{"formula": "TaSi₂ (tantalum disilicide)", "sg": "P6₂22, hexagonal", "case": "0.2 at.% Si-rich", "xc": "r2SCAN + dilute-defect thermodynamics", "remark": "this method missed its lab check on diffusion in compounds", "effective activation energy of Si vacancy diffusion along the c axis at 300 °C (formation + migration) [eV]": 3.91, "apparent c-axis diffusion activation energy at 300 °C, Ta antisite–vacancy complex mechanism, formation plus migration [eV]": 9.64, "c-axis effective activation energy for diffusion mediated by Si interstitials at 300 °C, E_f + E_m [eV]": 3.66}
{"formula": "B-doped SiGe (F-43m, 6.25% of Si sites substituted, 1.5×10²¹ cm⁻³)", "case": "ordered alloy, neutral dopants in a periodic supercell, undoped r2SCAN lattice parameters, without SOC", "xc": "LAK on r2SCAN geometries", "remark": "not checked against measurements", "doped-to-undoped band velocity ratio at the Fermi surface, corrected for supercell band folding": 1, "fraction of spectral weight remaining in the unfolded band at the Fermi surface (FS) [%]": 99, "site-projected band weight on B (Fermi surface) [%]": 3.6, "Fermi-surface band character from the original atom on the dopant site, before substitution [%]": 2.6}
{"formula": "gas-phase dissociative electron attachment e⁻ + SnH2Me2 → SnH2Me + CH3⁻", "xc": "ωB97M-V//ωB97X-D3(BJ)", "remark": "not checked against measurements", "0 K thermochemical threshold energy [eV]": 2.90}
{"formula": "NH₃ adsorbed on the Mo(110) surface with 1.7 preadsorbed Cp ligands per nm²", "case": "slab cell with a surface area of 1.75 nm²", "xc": "r2SCAN+rVV10//rev-vdW-DF2", "remark": "the same calculation in rev-vdW-DF2 missed its lab check on clean surfaces", "adsorption energy ΔE_ads (exothermic negative) [eV]": -0.99}
{"formula": "β-ZrF₄(100) carrying one extra ZrF₄ formula unit", "case": "reaction Zr(CH3)* + F* + Al(CH3)3(g) → Zr(CH3)2* + AlF(CH3)2(g) at the added Zr atom (originally bonded to 6 F), 1.54 nm² slab cell", "xc": "RPBE//r2SCAN+rVV10", "remark": "not checked against measurements", "reaction energy of ligand uptake [eV]": 0.93}
{"formula": "BN (boron nitride)", "sg": "F4̄3m, cubic", "xc": "r²SCAN", "diagonal element of the isotropic on-site force-constant matrix of N [eV/Å²]": 38.5}
{"formula": "amorphous HfO₂ surface bearing 6.7 OH groups per nm²", "case": "reaction [C2H5S]* + HfCl4 → Cl* + [C2H5S]HfCl3 at a full inhibitor layer of ethanethiol (bound by EtSH + OH* → C2H5S* + H2O; 3.3 per nm²), less one molecule per cell,, in-plane cell area 1.19 nm²", "xc": "HSE06-D3(BJ)//r2SCAN+rVV10", "remark": "not checked against measurements; one patch of a glass that a learned potential made", "reaction energy from the separated reactants to the separated products [eV]": 0.14}
{"formula": "oxygen-deficient Nd-doped rutile TiO₂ (2 Ti-site Nd and 1 O vacancy in 16 f.u.)", "case": "lowest-energy arrangement identified, zero stress, space group P1, ideal rutile cell setting with a ≤ b", "xc": "r2SCAN+rVV10", "remark": "not checked against measurements; the rutile cell is partly reconstructed; the rutile cell can't hold a distortion that may lower it", "lattice parameter along the a axis [Å]": 4.626, "cell length b [Å]": 4.701, "lattice constant c [Å]": 3.087, "volume per formula unit [Å³]": 33.49, "largest deviation of α, β or γ from 90° [degrees]": 3.7}